Computed values

α-Al2O3 (R-3c, #167), Si_Al center, total spin moment of 1 μB in the -2 charge state and 0 μB in the -3 charge state; HISS (remark: such values missed their lab check); vertical photoionization energy (electron release from charge -3): 3.69 eV; vertical emission energy if radiative (hole capture at charge -3): 5.75 eV